First-principles data

1. amorphous SiO2 with 4.1 OH per nm², etch step (*O)2Si(OH)2 + H2O(g) → (*O)Si(OH)3 + *OH (H2O breaking the Si-O back bond), at a site where one Si atom starts bonded to O at 1.60, O at 1.63, O at 1.64, O at 1.64 Å, 1.45 nm² cell: r2SCAN+rVV10 (remark: one patch of a glass that a learned potential made; one site of one small amorphous model; the surface is metastable, as it has a lower form) q_Bader(Si, reacting atom) at the TS 3.33 e, q_Bader(H, reacting atom) at the TS 0.67 e
2. (111) surface of silicon with one H atop every top-layer Si atom, etch step (*Si)SiF3 + HCl(g) → *SiH + SiClF3(g) (HCl breaking the last Si-Si back bond; once the site has reacted with 2 HF), 1.15 nm² cell: ωB97M-V//r2SCAN+rVV10 (remark: not checked against measurements; other bonds change too; the product probably lies well above its usual form) net reaction energy including product desorption, relative to the separated reactants -0.41 eV